## tetragonal Ba2MnTeO6 (I4/mmm, No. 139)
PBE+U results
ΔE_f: -2.51 eV atom⁻¹

## cubic Zr3N4 (I-43d, No. 220)
PBE results
ΔE_f: -1.59 eV atom⁻¹

## tetragonal TiRuNiIr (P4mm, No. 99)
PET-OMat-S (machine-learned potential) results
ΔE_f: -0.20 eV atom⁻¹

## rhombohedral Cd4MgTe5 (R3m, No. 160)
PBEsol results
ΔE_f: -0.47 eV atom⁻¹

## SrAgSeH (P4/nmm)
PET-MAD-S 1.6 (machine-learned potential) results
ΔE_f: -0.94 eV atom⁻¹

## Cd2HgS2Se (P3m1)
PBEsol results
ΔE_f: -0.44 eV atom⁻¹

## W4S3Se5 (P3m1), P3m1 order with 25% unlike pairs
PBE+D3(BJ) results
ΔE_f: -0.69 eV atom⁻¹

## 4H-ZnS (P63mc), started as P63mc (form 1)
PBE+D3 results
ΔE_f: -0.90 eV atom⁻¹
measured: ZnS (zinc blende, F-43m): formation enthalpy = -203 kJ/mol (298 K)